Simulation summary

Formula, System, Theory, Remark, "Lowest segregation energy, referenced to a substitutional site in bulk Cu (negative values favour segregation) [eV]"
Mn at the Σ17 (410)[001] symmetric tilt grain boundary in fcc Cu, one solute atom per 0.79 nm², r2SCAN, this method missed its lab check, -0.58